DFT results

Q: What does r2SCAN give for Pt substituting for Ni in Ni2As [Fm-3m] (1 in 16)?
A: The substitution energy is 0.28 eV.

Q: What does r²SCAN+SOC give for substitutional B on the C site (B_C) (site 4 of 4) in monoclinic Ta₇NbC₈ [P2/m, monoclinic] (1 in 16) (remark: doubtful: it includes the strain energy of another functional's geometry)?
A: The substitution energy is 0.04 eV.